{"formula": "RbK2ScBr6", "sg": "#146", "xc": "rev-vdW-DF2", "computed band gap [eV]": 3.38}